| compound | space group | theory | result |
|---|---|---|---|
| tetragonal CaBeTe<sub>2</sub> | I-42d | MACE-MPA-0 (machine-learned potential) | minimum optical phonon frequency ω<sub>min</sub> at the Γ point (imaginary modes negative) 41.05 cm⁻¹ |
| tetragonal PbTiSr<sub>3</sub>O<sub>7</sub> | I4mm | GGA-PBEsol | minimum optical phonon frequency ω<sub>min</sub> at the Γ point (imaginary modes negative) -199.7 cm⁻¹; mean high-frequency relative permittivity 5.110; directionally averaged long-wavelength refractive index 2.260 |
| Al5N3As2 | Cm | MACE-MPA-0 (machine-learned potential) | minimum optical phonon frequency ω<sub>min</sub> at the Γ point (imaginary modes negative) 85.30 cm⁻¹ |
| rhombohedral HfCuO<sub>3</sub> | R-3 | MACE-MPA-0 (machine-learned potential) | minimum optical phonon frequency ω<sub>min</sub> at the Γ point (imaginary modes negative) 93.07 cm⁻¹ |